Relaxed structures from a DFT study of a Si vacancy near the interface of Si3N4 on Si(001)

They can include metastable forms and reference structures, such as a clean host or a free molecule. Learned potentials proposed many of the starting structures, and made any amorphous part.

A periodic cell (H36N144Si325, charge -1, net moment 1 μB), relaxed in HSE06:
505
Lattice="11.5491 11.5491 0 -11.5491 11.5491 0 0.5542 0.4135 28.1478" pbc="T T T"
Si 6.551 8.94 0.037
H -4.339 14.095 0.037
H 7.178 14.132 0.016
N -0.143 5.009 0.116
Si -5.003 8.944 0.055
N -5.017 10.632 0.146
N 6.536 10.628 0.119
N -4.682 15.061 0.093
N 6.85 15.102 0.065
N -0.142 16.554 0.115
H 0.09 5.981 0.27
H 0.1 17.521 0.285
N -7.51 15.486 0.48
N 4.029 15.503 0.475
N -7.412 11.764 0.584
N 4.144 11.766 0.572
Si -1.853 11.999 0.816
Si 9.699 11.999 0.812
Si -1.631 4.549 0.988
Si -1.843 8.472 0.972
Si -1.625 16.097 0.997
Si -1.838 20.019 0.973
Si 2.486 3.46 1.163
Si 2.538 11.521 1.241
Si 2.476 15.022 1.157
Si 5.62 15.373 1.243
Si -9.019 11.516 1.255
Si -5.924 15.336 1.256
Si 2.812 7.722 1.356
Si -5.935 11.404 1.438
Si 5.633 11.41 1.411
Si 2.8 19.284 1.38
Si -6.358 7.847 1.588
Si 5.206 7.829 1.56
Si -1.593 2.367 2.225
Si -1.607 13.909 2.236
Si 2.12 5.659 2.358
Si -1.791 6.39 2.377
Si 2.123 17.22 2.386
Si -1.771 17.94 2.389
Si -1.936 10.202 2.496
Si 9.636 10.202 2.498
Si -5.669 17.354 2.522
Si -5.708 5.832 2.573
Si -9.404 9.648 2.62
Si 2.155 9.641 2.588
Si 5.974 13.47 2.574
Si -9.293 13.352 2.726
Si -5.622 13.441 2.65
Si 2.257 13.356 2.709
Si 5.709 9.678 2.933
Si -5.879 9.685 2.982
Si 0.173 6.06 3.704
Si -3.546 13.7 3.746
Si 8.017 13.722 3.715
Si 0.191 17.624 3.733
Si 0.191 2.152 3.796
Si -3.688 6.061 3.784
Si 0.086 9.888 3.776
Si 0.189 13.7 3.796
Si -3.676 17.596 3.774
Si 0.089 21.441 3.817
Si 3.963 5.762 3.896
Si -3.751 9.853 3.966
Si 7.816 9.853 3.952
Si 3.918 17.381 3.98
Si 4.137 13.482 4.06
Si 3.835 9.735 4.227
Si -7.483 13.405 4.173
Si -7.755 9.739 4.293
Si -3.627 4.085 5.119
Si 0.174 4.117 5.11
Si 0.154 7.931 5.147
Si -3.627 15.627 5.125
Si 0.18 15.661 5.117
Si 0.161 0.248 5.231
Si 7.844 7.886 5.234
Si 0.144 11.777 5.203
Si 7.863 11.836 5.207
Si 0.199 19.485 5.204
Si 3.945 7.697 5.321
Si -3.726 7.893 5.256
Si -3.702 11.814 5.25
Si -7.514 15.467 5.314
Si 4.041 15.478 5.308
Si 3.992 11.673 5.5
Si 3.811 19.316 5.493
Si -7.719 11.593 5.688
Si -1.726 4.064 6.516
Si -1.723 15.614 6.52
Si -1.747 19.412 6.529
Si 2.055 4.051 6.562
Si -5.654 7.848 6.618
Si 5.931 7.839 6.596
Si -1.756 7.866 6.557
Si 2.017 7.854 6.614
Si -1.766 11.732 6.608
Si 9.774 11.754 6.562
Si -5.536 15.577 6.566
Si 2.063 15.571 6.562
Si 6.016 15.584 6.564
Si -5.601 11.72 6.707
Si 6.004 11.74 6.68
Si 2.001 11.753 6.693
Si 1.887 19.565 6.912
Si -9.758 11.612 6.973
Si -1.73 2.157 7.912
Si -1.737 5.954 7.936
Si -1.74 13.705 7.919
Si -1.72 17.51 7.931
Si 2.049 17.473 7.941
Si -1.602 21.345 7.873
Si 2.014 2.174 7.968
Si -5.583 5.933 7.965
Si 2.057 5.943 7.961
Si -5.57 9.749 7.999
Si -1.728 9.772 7.957
Si 2.098 9.771 7.975
Si 6.043 9.758 7.964
Si -5.582 13.693 7.986
Si 2.04 13.702 7.99
Si 5.982 13.699 7.979
Si -5.573 17.482 7.957
Si 0.672 21.413 8.722
Si -3.658 5.949 9.312
Si 0.166 5.944 9.335
Si 4.018 5.959 9.281
Si -7.506 9.749 9.328
Si 8.006 9.746 9.3
Si 4.072 9.775 9.294
Si -7.56 13.708 9.28
Si -3.642 13.703 9.314
Si 0.139 13.708 9.349
Si 4.015 13.704 9.293
Si 7.919 13.704 9.308
Si -3.645 17.503 9.3
Si 0.184 17.485 9.334
Si 4.002 17.498 9.277
Si 0.144 2.179 9.354
Si -3.644 9.739 9.351
Si 0.193 9.752 9.353
Si -11.269 11.638 10.418
Si 0.311 19.514 10.516
Si -7.526 11.73 10.571
Si -3.644 11.737 10.601
Si 0.182 11.732 10.624
Si 4.045 11.732 10.587
Si 7.939 11.726 10.576
Si -3.66 4.066 10.712
Si 0.167 4.08 10.744
Si 4.003 4.07 10.673
Si -3.658 7.816 10.743
Si 0.196 7.825 10.746
Si 4.048 7.849 10.691
Si -3.66 15.622 10.707
Si 0.17 15.619 10.739
Si 4.008 15.619 10.678
Si -3.618 19.385 10.711
Si 4.04 19.383 10.697
Si 9.908 11.628 11.846
Si -9.445 11.752 11.905
Si -5.589 11.771 11.907
Si 2.126 11.755 11.947
Si 5.99 11.765 11.901
Si -1.736 11.677 11.965
Si -5.626 15.638 12.032
Si 5.925 15.631 12.039
Si -1.626 19.383 11.977
Si -1.743 4.071 12.089
Si 2.117 4.084 12.088
Si -5.608 7.822 12.099
Si -1.734 7.782 12.109
Si 2.146 7.834 12.113
Si 5.966 7.837 12.076
Si -1.742 15.625 12.082
Si 2.118 15.631 12.087
Si 2.122 19.386 12.066
Si 9.864 13.566 13.194
Si 2.157 2.093 13.322
Si -5.562 9.87 13.265
Si 2.093 9.858 13.322
Si 6.004 9.87 13.263
Si -1.728 13.615 13.264
Si -5.652 13.677 13.301
Si 2.166 13.654 13.343
Si 5.915 13.666 13.298
Si -1.711 21.308 13.293
Si 2.091 21.406 13.288
Si -1.742 9.76 13.351
Si 5.91 5.922 13.541
Si -1.697 17.514 13.521
Si -1.735 5.914 13.594
Si 2.157 5.933 13.593
Si 2.15 17.496 13.571
Si 5.901 17.457 13.559
Si 7.907 13.548 14.482
Si -3.682 13.575 14.522
Si 0.199 2.021 14.571
Si 7.906 9.739 14.64
Si -7.497 10.021 14.55
Si 4.07 10.02 14.557
Si 0.197 13.577 14.585
Si -3.678 9.741 14.672
Si 0.174 9.78 14.705
Si 0.181 21.33 14.68
Si -7.515 13.737 14.769
Si 4.051 13.736 14.775
Si -3.721 5.838 14.922
Si -3.691 17.415 14.876
Si 0.228 5.924 14.981
Si 0.228 17.48 14.959
Si 4.048 5.927 15.096
Si 4.033 17.477 15.093
Si -3.691 11.727 15.916
Si 7.875 11.717 15.898
Si -7.427 8.222 15.957
Si 4.127 8.22 15.962
Si 0.108 11.729 16.009
Si 11.661 11.722 15.996
Si 0.184 3.784 16.084
Si -3.769 7.867 16.143
Si 7.794 7.874 16.122
Si -7.527 11.827 16.11
Si 4.03 11.826 16.115
Si -3.664 15.306 16.06
Si 0.183 15.347 16.085
Si 7.892 15.265 16.053
Si 0.297 7.981 16.239
Si 0.299 19.534 16.221
Si -7.54 15.353 16.552
Si 4.011 15.353 16.555
H -1.923 9.81 17.122
H 9.632 9.812 17.126
Si -1.734 3.142 17.273
Si -1.799 8.32 17.301
Si -1.851 12.233 17.27
Si 9.707 12.222 17.264
Si -1.739 14.705 17.271
Si -1.791 19.869 17.294
Si 5.92 8.526 17.444
Si 2.364 8.681 17.386
Si -5.513 11.708 17.376
Si 6.05 11.699 17.368
Si -9.548 11.787 17.385
Si 2.005 11.788 17.389
Si 2.359 20.229 17.381
Si -5.642 8.534 17.451
Si -5.366 14.772 17.634
Si 6.187 14.754 17.629
Si 1.823 3.307 17.722
Si 1.823 14.859 17.721
N -5.462 10.136 18.16
N 6.104 10.129 18.151
N -9.431 10.246 18.245
N 2.121 10.247 18.248
N -5.262 13.106 18.45
N 6.296 13.093 18.447
N 1.639 1.639 18.467
N 2.783 7.436 18.54
N 1.639 13.191 18.468
N 2.778 18.983 18.536
N -5.896 7.384 18.731
N 5.66 7.38 18.728
H -5.166 6.683 18.802
H 6.387 6.675 18.802
N -1.729 3.984 18.865
N 1.35 4.517 18.937
H 0.051 7.196 18.876
H -4.725 10.097 18.872
H 6.84 10.091 18.864
N -1.731 15.541 18.867
N -4.887 15.883 18.94
N 6.665 15.874 18.929
N 1.349 16.068 18.936
H 0.049 18.746 18.876
N 4.03 5.101 19.432
Si 4.187 6.835 19.404
N -0.399 9.883 19.428
Si -1.599 11.149 19.384
Si 9.952 11.146 19.382
N 4.029 16.648 19.426
Si 4.182 18.383 19.401
N -0.398 21.429 19.43
Si 1.37 7.336 19.528
Si 1.368 18.885 19.527
Si -1.709 8.712 19.613
Si -1.709 20.257 19.61
Si -3.308 4.06 19.662
Si -3.309 15.614 19.666
Si -0.205 4.239 19.754
Si 1.262 10.149 19.78
Si -0.206 15.79 19.754
Si 1.263 21.697 19.779
Si 0.801 1.364 20.034
Si 0.801 12.914 20.034
N -2.773 10.075 20.119
N 8.776 10.072 20.114
N -0.857 12.413 20.207
N 10.692 12.412 20.204
Si -5.126 13.247 20.211
Si 6.426 13.241 20.207
Si 5.383 15.849 20.174
Si -6.166 15.853 20.185
Si 2.483 4.896 20.257
Si 2.482 16.444 20.254
H -1.477 13.192 20.398
H 10.072 13.19 20.394
N 1.649 8.732 20.54
N 1.651 20.28 20.539
N -3.716 14.174 20.61
N 7.833 14.172 20.609
N 0.518 2.918 20.654
N -6.434 14.259 20.703
N 5.115 14.254 20.692
N 0.516 14.469 20.652
N 1.75 6.333 20.808
N -9.936 11.535 20.795
N 1.612 11.535 20.795
N 1.751 17.881 20.806
H -7.539 10.246 20.887
H 4.008 10.244 20.886
N -2.236 7.763 20.987
H -5.399 8.688 21.031
H 6.153 8.688 21.026
N -2.236 19.31 20.986
N -3.142 5.048 21.075
N -3.143 16.597 21.081
N 4.16 7.17 21.181
N 4.16 18.716 21.178
N -0.59 5.057 21.264
N -0.59 16.606 21.266
Si 2.582 7.72 21.527
N -5.545 12.123 21.507
N 6.004 12.121 21.503
Si 2.583 19.268 21.525
H -5.016 5.783 21.593
Si -3.178 9.223 21.597
Si 8.372 9.221 21.594
N 5.791 16.65 21.65
H -5.017 17.338 21.604
Si -1.942 6.149 21.683
N -4.905 9.241 21.728
N 6.645 9.239 21.725
N -5.759 16.655 21.661
Si -1.942 17.697 21.686
N 3.099 4.378 21.808
N 3.1 15.924 21.803
N -7.544 10.407 21.893
N 4.004 10.406 21.892
Si -0.292 3.479 22.038
Si -0.293 15.028 22.038
Si -3.234 15.138 21.989
Si 8.315 15.139 21.986
Si 4.291 5.7 22.208
Si -8.886 11.48 22.226
Si 2.663 11.479 22.226
Si -6.653 13.348 22.159
Si 4.896 13.348 22.152
Si 4.294 17.246 22.201
Si -5.832 10.585 22.295
Si 5.718 10.583 22.291
N -1.757 2.766 22.372
N -8.368 13.13 22.359
N 3.181 13.129 22.355
N -1.757 14.314 22.375
H 0.048 8.738 22.485
H 0.046 20.282 22.475
Si 2.512 3.111 22.832
H -0.533 11.574 22.815
H 11.021 11.578 22.813
Si 2.512 14.659 22.828
N -0.24 19.499 23.048
N -0.24 7.953 23.053
N 2.41 8.079 23.113
N 2.411 19.63 23.111
N 0.829 3.048 23.216
N -2.571 9.542 23.231
N 8.981 9.541 23.227
N 0.829 14.596 23.213
N -2.266 6.418 23.416
N -2.265 17.964 23.421
N -3.541 15.354 23.699
N 8.009 15.357 23.696
Si -1.731 8.084 23.83
N -9.455 10.847 23.798
N 2.093 10.848 23.798
N -0.661 11.53 23.823
N 10.891 11.532 23.821
N -6.106 13.575 23.824
N 5.445 13.577 23.815
Si -1.729 19.631 23.828
N 4.225 5.939 23.916
Si 1.11 7.427 23.94
N -3.323 12.493 23.875
N 8.229 12.493 23.869
Si -2.434 13.959 23.901
Si 9.116 13.962 23.898
N 4.227 17.488 23.908
Si 1.111 18.976 23.936
N -5.487 10.819 24.008
N 6.065 10.818 24.003
N 1.37 5.788 24.113
N 1.37 17.336 24.101
H 4.425 7.926 24.248
Si -2.321 11.078 24.194
Si 9.231 11.078 24.187
H 4.427 19.479 24.246
Si 2.663 9.258 24.309
Si 2.663 20.806 24.308
N 3.085 3.521 24.375
Si 6.592 12.427 24.448
N 3.085 15.071 24.37
Si -3.156 5.322 24.48
Si -4.959 12.425 24.457
H 0.614 16.825 24.546
Si -3.156 16.866 24.485
H 0.614 5.277 24.558
N -7.254 8.833 24.69
N 4.296 8.831 24.689
Si 2.838 16.744 24.746
Si 0.447 2.753 24.843
Si 2.837 5.194 24.755
Si 0.8 11.549 24.776
Si 0.446 14.303 24.839
Si 0.801 23.097 24.777
N -4.506 6.289 24.896
N -4.507 17.833 24.898
Si 5.492 5.631 25.026
Si 5.492 17.184 25.021
N -1.261 2.528 25.064
N -1.26 14.072 25.065
Si -7.085 14.332 25.076
Si 4.467 14.335 25.069
N 1.398 8.449 25.32
Si -5.993 9.77 25.293
Si 5.561 9.768 25.286
N 1.4 19.995 25.317
N 1.297 1.49 25.539
N 1.297 13.041 25.535
N -1.458 8.405 25.553
N -1.453 19.951 25.551
N -6.317 15.679 25.797
N 5.229 15.684 25.792
N 0.401 4.086 25.915
N -2.753 10.831 25.866
N 8.801 10.829 25.859
N 0.397 15.639 25.907
N -2.441 4.883 26.018
N -2.449 16.417 26.026
N 0.339 10.725 26.149
N 0.342 22.27 26.148
N -4.98 12.544 26.201
N 6.574 12.551 26.19
Si -1.243 3.725 26.257
N -4.576 8.835 26.292
N 6.981 8.828 26.285
Si 0.105 9.05 26.257
N -7.626 13.269 26.322
N 3.926 13.27 26.313
Si -1.243 15.268 26.259
Si 0.109 20.596 26.257
Si -4.785 7.069 26.449
Si -2.74 9.221 26.363
Si 8.816 9.219 26.36
N 2.818 5.325 26.496
Si 6.769 7.062 26.452
N -6.803 10.569 26.531
N 4.752 10.571 26.522
N 2.813 16.881 26.486
N 5.192 6.506 26.571
N 5.188 18.061 26.563
Si 2.309 13.265 26.945
H -7.517 10.027 26.993
H 4.037 10.03 26.986
Si 7.994 11.929 27.039
Si -6.518 12.17 27.016
Si 5.037 12.173 27.003
Si -9.243 13.26 26.954
Si 4.443 5.05 27.081
Si -3.562 11.927 27.052
Si 4.437 16.606 27.073
Si 1.422 4.564 27.176
Si 1.42 16.117 27.166
H -1.304 3.237 27.635
H -1.292 14.783 27.639
Si -2.972 5.087 27.69
N -3.768 6.586 27.7
Si -2.975 16.615 27.703
N -3.766 18.118 27.702
Si 0.437 11.082 27.83
Si 0.436 22.627 27.829
N -2.527 12.863 27.916
N 9.023 12.864 27.913
N 2.068 14.73 27.942
N 2.067 3.175 27.954
N 0.036 9.259 28.023
N -9.525 11.882 28.008
N 2.026 11.887 28.001
N 0.039 20.805 28.021
H -3.178 7.319 28.079
H 2.987 8.317 28.073
N -2.721 8.998 28.07
N 8.833 8.991 28.067
H -3.173 18.848 28.084
H 2.972 19.879 28.098
